compound & case & theory & remark & result \\
\hline
gaseous RuF2(CO)2 & name: dicarbonyldifluororuthenium & binary-encounter-Bethe (BEB) theory on Hartree-Fock orbitals with an ωB97M-V threshold & not checked against measurements; Hartree-Fock's electronic state may differ from DFT's; a ground state's spin is unsure & k$_{iz}$ (Maxwellian, T$_e$ = 2 eV) 9e-17 m³/s; k$_{iz}$ (Maxwellian, T$_e$ = 3 eV) 8.9e-16 m³/s; k$_{iz}$ (Maxwellian, T$_e$ = 5 eV) 7.4e-15 m³/s; k$_{iz}$ (Maxwellian, T$_e$ = 10 eV) 5.1e-14 m³/s \\
aqueous oxidation of the Si-H bond of Si(SiH3)2F-H (a cluster model of silicon) by H2O2 with HF & +3 explicit H2O, [preassociated etchant] = 1 M, one-step oxidation & ωB97M-V/SMD//B3LYP-D4 & this method missed its lab check & Gibbs free energy of the reactant complex relative to the separated reactants at 25 °C 20.0 kJ/mol; G$_{TS}$ − ΣG(isolated reactants) (25 °C, Si-O and H-O formed, Si-H and O-O cleaved, 4 H transferred) 103.2 kJ/mol; relative free energy of the product complex (PC) at 25 °C, with the sum of the isolated reactants set to zero -423.8 kJ/mol \\
near-interfacial V_O in an amorphous Al$_2$O$_3$/In$_3$GaZn$_2$O$_8$ bilayer, both layers amorphous & 2.6 Å into the amorphous In3GaZn2O8 from interface 1, total charge 0, reaction: the O vacancy + H2 → 2 H on its cations & HISS & one path at one site in one model; the reactants have a lower arrangement; not checked against measurements & E$_{IS}$ − E(site⁰) − E(H$_2$, gas) 1.22 eV \\
β-gallia & Mg at the Ga position complexed with a vacant O site (Mg$_{\mathrm{Ga}}$–Va$_{\mathrm{O}}$), +1 charge state, on the oxygen site coordinated by 4 Ga at 1.87 to 2.08 Å and the gallium site coordinated by 6 O at 1.94 to 2.08 Å & r2SCAN meta-GGA & - & Bader atomic charge at a single Ga site (distance to defect centre: 3.5 Å) 1.88 e; average Bader charge of 4 O atoms 3.7 Å from the defect center -1.29 e; Bader atomic charge at a single O site (distance to defect centre: 5.5 Å) -1.31 e \\
FSG (SiOF) with 7 at.% F (modeled as Si$_{36}$F$_8$O$_{68}$) & reaction Si-F + H2 → Si-H + HF of one molecule with one Si-F bond, at one 1.59 Å bond picked for a low transition state, with the attacked Si bonded to F at 1.59, O at 1.61, O at 1.61 and O at 1.61 Å, and the leaving F to 1 Si, with the molecule beside it, before it reacts & r²SCAN+rVV10 & the glass is a bond-switching model & q$_{Bader}$(attacked Si) 3.27 e; Bader charge on the leaving F atom -0.85 e; QTAIM charge of the molecule's attacking H atom 0.00 e; Bader charge on the transferred H atom 0.00 e \\
abstraction reaction ReF$_6$ + H → ReF$_5$ + HF in the gas phase & - & transition-state theory with Eckart tunneling on ωB97M-V//ωB97X-D3(BJ) & not checked against measurements; strong spin-orbit coupling is left out & log10 of the bimolecular rate constant in cm³/(molecule·s) at 100 °C (high-pressure limit) -13.8; log10 of the bimolecular rate constant in cm³/(molecule·s) at 200 °C (high-pressure limit) -13.0; log10 of the bimolecular rate constant in cm³/(molecule·s) at 300 °C (high-pressure limit) -12.5; log10 of the bimolecular rate constant in cm³/(molecule·s) at 400 °C (high-pressure limit) -12.1 \\
amorphous In-Ga-Zn-O (In:Ga:Zn = 3:1:2) & O atom (bonded to 2 In and 1 Zn; to 2 In and 2 Zn without the defect; 2.70 Å from the defect) at an O vacancy holding two H (charge +2; as one H on metal and a hydroxyl; the missing O was bonded to 1 In, 1 Ga and 2 Zn; nearest metals Zn at 1.7 Å, Ga at 2.0 Å, Zn at 2.1 Å, In at 3.0 Å and Ga at 3.4 Å) & LAK on r²SCAN geometries & such values missed their lab check; a learned potential made the glass; includes a lasting rearrangement of the glass & ¹⁷O C_Q 3.70 MHz \\
zinc-blende SiGe & Hf at the Si position (Hf$_{\mathrm{Si}}$), chemically ordered alloy, most stable configuration at every charge state & r2SCAN meta-GGA & not checked against measurements & triply degenerate eigenvalue of the elastic dipole tensor (q = 0, > 0 for dilatation of the crystal) 8.0 eV \\
outward diffusion of N at the Mo(111) surface & 1.9 N atoms/nm², from its most stable site 2.15 to 4.3 Å deep to that up to 2.15 Å deep & r²SCAN+rVV10 + harmonic transition-state theory on rescaled rev-vdW-DF2 geometries and vibrations & - & log₁₀ rate constant (s⁻¹) at 200 °C -0.5; log₁₀ rate constant (s⁻¹) at 300 °C 1.9; log₁₀ rate constant (s⁻¹) at 400 °C 3.5 \\
the gas-phase dissociative electron attachment e⁻ + As(O)H2 → AsH2⁻ + O & - & ωB97M-V//ωB97X-D3(BJ) & not checked against measurements & thermochemical threshold at 0 K 2.07 eV \\
clean Ru(0001) & intact adsorbed SiMe3(NHSiMe3), coverage = 0.99/nm2 & r²SCAN on r²SCAN+rVV10 geometries & at best metastable, as a reacted form is lower & work function after adsorption 4.01 eV \\
gas-phase ligand exchange Rh(C2H4)2Cp + Al(CH3)3 → Rh(C2H4)2(CH3) + Al(CH3)2Cp & - & PBE0-D3(BJ)//ωB97X-D3(BJ) & not checked against measurements & TS enthalpy at 298 K relative to separated reactants (singlet pathway, step 1 of 2) 72.4 kJ/mol \\
clean Cu(111) & ordered monolayer of the phosphonic acid C18H39O3P (R-PO(OH)2 → RPO3* + H2, R = octadecyl), surface density 5.21 molecules per nm², 2 in each cell & rev-vdW-DF2 & not checked against measurements & substrate work function before coating 5.08 eV \\
hydroxylated ZrO$_2$($\bar{1}$11) in the monoclinic phase, with 4.5 bridging OH/nm² & reaction [C6H6N]* + Ru(tmm)(CO)3 → [C6H6N]Ru(tmm)(CO)2* + CO (Ru(tmm)(CO)3 = tricarbonyl(trimethylenemethane)ruthenium) at a full inhibitor layer of aniline (bound by aniline + OH* → C6H6N* + H2O; 2.3 per nm²), 1.33 nm² surface unit cell & ωB97M-V//r²SCAN+rVV10 & not checked against measurements; an unconfirmed saddle & ΔE‡ relative to the separated reactants 0.93 eV; ΔE‡ (from the adsorbed state) 1.86 eV \\
RuO$_4$ adsorbed on the bare a-InGaZnO$_4$ surface (a = amorphous) & coverage 0.86 × 10¹⁴ cm⁻², molecular state & r²SCAN+rVV10 & one small patch, and a learned potential made the glass & q$_{ads}$ (Bader, net) -0.32 e; E$_{vac}$(after adsorption) − E$_{vac}$(before adsorption) -0.20 eV \\
aqueous reaction H2O + H6O10Si6 (SMILES O[Si]12O[SiH]3O[SiH]4O[SiH](O3)O[SiH](O[SiH](O4)O1)O2) → H8O11Si6 (SMILES O[SiH]1O[SiH]2O[SiH](O1)O[SiH]1O[SiH](O2)O[Si](O)(O)O1) & 1 M in pure H2O, no dissociation, no explicit solvent waters & PBE0-D3(BJ)/SMD//B3LYP-D4 & checked against only a few measurements & change in Gibbs energy on reaction at 25 °C 9.9 kJ/mol \\
gaseous ZnEtBr & name: bromo(ethyl)zinc & B2GP-PLYP-D3(BJ)//ωB97X-D3(BJ) & - & ionisation energy (vertical) 9.96 eV \\
bare NiO(100) & top Ni atom (originally bonded to 5 O) carrying 1 CH3COO (the surface has 1 H on its O atoms), 1.38 nm² cell & r²SCAN+rVV10 & - & net Bader charge on the Ni atom 1.30 e; Σq_Bader over the ligands -0.72 e; displacement of the Ni atom away from the surface 0.16 angstrom; shortest surface bond of the Ni atom 2.11 angstrom; remaining surface coordination of the Ni atom, ligands excluded 5 \\
the gas-phase reaction CoCp(C2H4)(CO) → CoCp(C2H4) + CO & - & a collision-limit estimate on CCSD(T)//PBE0-D3(BJ) & not checked against measurements; a large T1 diagnostic & upper bound on log10(k∞/s⁻¹) at 200 °C 1.3; upper bound on log10(k∞/s⁻¹) at 300 °C 4.3; upper bound on log10(k∞/s⁻¹) at 400 °C 6.5 \\
cleavage of the W–O bond by the oxygen atom of NH$_2$OH in a WO$_2$(OH)-OWO$_2$OH cluster representing WO$_3$ in water & plus 3 explicit H2O, etchant conc. 1 M, route beginning with attachment of the incoming group to the metal & r²SCAN-D4/SMD//B3LYP-D4 & this method missed its lab check; the change with temperature is unreliable; rough, as its top isn't a saddle; B3LYP-D4 and ωB97M-V disagree, so the saddle may be misplaced; the metal has fewer neighbors than in many solids, so may react far more easily than its film; the metal may hold too few waters; ωB97M-V's barriers on metals are below measured ones; forms with a further bridge, which can be much lower, were left out & lg(k/s⁻¹) per bond from Eyring theory at 80 °C and c(etchant) = 1 mol/L 4.6 \\
H-capped InP(001)-2×2 & reaction GaCH3(g) + H* → GaH(CH3)* (insertion in a surface bond) at a surface P atom, one hydrogen atom per dimer, 1.39 nm² surface cell & r²SCAN+rVV10 & not checked against measurements & reactant adsorption energy (negative if bound) -0.80 eV; reaction energy from separated reactants to product -1.77 eV \\
gaseous Sc(vinyl)Cl2⁻ & doublet, rearranged, anion of: dichloro(vinyl)scandium & ωB97X-D3(BJ) & - & zero-point energy E$_{ZP}$ 1.145 eV; lowest harmonic vibrational frequency 31 cm⁻¹; highest harmonic frequency ω$_{max}$ 3122 cm⁻¹ \\
corundum (aluminium oxide) & Ir interstitial (Ir$_{\mathrm{i}}$), q = -1 & r2SCAN meta-GGA & - & Bader atomic charge at a single O site (distance to defect centre: 1.0 Å) -1.44 e; Bader atomic charge at a single Al site (distance to defect centre: 1.8 Å) 2.44 e; average Bader charge of 2 Al atoms 2.1 Å from the defect center 2.48 e; Bader atomic charge at a single Al site (distance to defect centre: 2.5 Å) 2.43 e; Bader atomic charge at a single O site (distance to defect centre: 2.6 Å) -1.68 e; average Bader charge of 2 O atoms 2.7 Å from the defect center -1.67 e \\
substitutional Pt at the Ta site 4.0 Å below the Al-terminated Al$_3$Ta(110) surface & - & r²SCAN+rVV10 on rescaled rev-vdW-DF2 geometries & the same calculation in rev-vdW-DF2 missed its lab check on pure metals & substitutional energy of Pt at the Ta site (μ_Pt and μ_Ta from the pure solids) -0.05 eV \\
amorphous In-Ga oxide (In:Ga = 1:2) & Ga atom (neighbours O at 1.78, 1.84 and 1.85 Å; nearest metal In at 2.88 Å; 4.68 Å from the defect) with the most spin in its sphere at an O vacancy holding one H (charge 0; as H on metal; the missing O was bonded to 1 In and 2 Ga; nearest metals Ga at 1.6 Å, Ga at 1.7 Å, In at 2.9 Å, Ga at 3.1 Å and Ga at 3.2 Å) & HSE06 on r²SCAN geometries & a learned potential made the glass; this form is never the stable one in HSE06 & s-projected atomic spin population (PAW sphere) 0.084 electrons; spin-up minus spin-down p occupancy of the atom's PAW sphere 0.121 electrons; local d spin magnetization in the PAW sphere 0.013 electrons \\
hexagonal gallium(III) nitride & B at the Ga position complexed with interstitial N (B$_{\mathrm{Ga}}$–N$_{\mathrm{i}}$), charge +1, spin 1, about Cs symmetry, nucleus: N with 1 N at 1.27 Å, 1 B at 1.61 Å and 1 Ga at 2.12 Å, part of the defect and with the most spin & r²SCAN on HSE06 geometries & in a test radical the isotropic part was over 25% off the all-electron value & isotropic part of the nitrogen-14 hyperfine tensor 28.3 MHz; b(¹⁴N) in A∥ = a + 2b 13.8 MHz \\
F⁻-assisted hydrolysis of the Si–N bond in the silicon nitride cluster model Si(NH$_2$)$_2$(OH)-NHSiH$_3$ in aqueous solution & explicit solvation by 3 further H2O, 1 mol dm⁻³ etchant, by an associative mechanism & r²SCAN-D4/SMD//B3LYP-D4 & this method missed its lab check & Gibbs free energy of the reactant complex relative to the separated reactants at 25 °C 7.1 kJ/mol; ΔG of TS1 for Si-O bond formation at 25 °C with respect to the separate reactants 66.4 kJ/mol; ΔG for forming the first intermediate, an adduct, from the separate reactants at 25 °C 48.0 kJ/mol; TS2 free energy vs. free reactants (2 H transfers, 25 °C) 44.5 kJ/mol; G(INT2, adduct) − G(separated reactants) at 25 °C -5.5 kJ/mol; ΔG(separated reactants → adduct IM3) at 25 °C 39.4 kJ/mol \\
clean Si(001)-2×1 & reaction GeH3CH3(g) → GeH2CH3* + H* (dissociative adsorption) at neighbouring atoms of two dimers in one row (bare Si and bare Si), 2.36 nm² cell & r²SCAN+rVV10 & - & d(Ge–Si) at the TS (bond formed) 2.59 angstrom; d(H–Si) at the TS (bond formed) 1.76 angstrom; d(Ge–H) at the TS (bond cleaved) 1.80 angstrom; minimum possible magnitude of the imaginary frequency at the saddle point 459 cm⁻¹ \\
Cu$_2$O(100) with 5.6 bridging OH per 100 Å² (model for the native oxide on copper) & full inhibitor layer of acetic acid (bound by AcOH + OH* → C2H3O2* + H2O), inhibitor coverage 5.6 nm⁻² (molecules), 1.43 nm² cell & r²SCAN+rVV10 & - & largest opening diameter after removal of the most weakly bound molecule 2.9 angstrom; θ$_{vdW}$ 0.91; maximum pinhole diameter 0.9 angstrom; mean top-atom height of the adsorbed molecules above the surface 3.1 angstrom \\
cyclo[CCCHCHCH] adsorbed on Co/Si-terminated CoSi(100) precovered with 16.2 Si per nm² & 1.17 nm² surface supercell & rev-vdW-DF2 & the surface itself rearranges; the layer rearranges into a lower form than its reference; the layer is metastable & total net Bader charge summed over the adsorbate atoms -1.94 e; ΔWF on adsorption -0.03 eV; highest harmonic wavenumber of the adsorbate 3129 cm⁻¹ \\
Σ75 (7-51)[11-2] symmetric tilt grain boundary in CsCl-type RuAl & - & DFT (PBEsol) & not checked against measurements; may depend on the cell's size & W$_{sep}$ (work of separation) 3.82 J/m² \\
the reaction CHCCCHCHC* → CCHCHC* + CHC* on Ir(211) precovered with 5.5 O per nm² & 1.09 nm² cell & rev-vdW-DF2 & not checked against measurements & surface reaction energy ΔE, each adsorbate in its own cell -0.65 eV \\